{"compound": "orthorhombic Au₂Mg₈Pd", "space_group": "Immm, orthorhombic", "method": "DFT (LDA)", "theoretical band gap Eg [eV]": 0.00}
{"compound": "ZrAu6Ag", "space_group": "C2/m", "method": "DFT-PBEsol", "mean density of states in a window of roughly ±0.4 eV centred on EF [states/eV per atom]": 0.400}
{"compound": "Mg2IrSi2", "space_group": "P4/mbm", "method": "DFT-HSE06", "mean density of states in a window of roughly ±0.2 eV centred on EF [states/eV per atom]": 0.117}
{"compound": "rhombohedral Pd₂SnTi₂(101̄1)", "space_group": "R3̄m, rhombohedral", "system": "7.4 Å thick", "method": "DFT-HSE06", "vacuum work function [eV]": 3.74}